Computed values

hybrid DFT (HSE06) gives a 2D sheet of Ga₂In₂TeSe₃ (remark: doubtful: it includes the strain energy of another functional's geometry) an energy of mixing from InGaSe2 and InGaTe2 as such sheets of -2.618 meV/atom.